First-principles data

Within r²SCAN, Y on Al's site next to Y on Al's site in alpha-Al2O3 (R-3c) (charge 0) is found to have a Bader charge on a single Al atom at 4.3 Å from the defect centre of 2.51 e.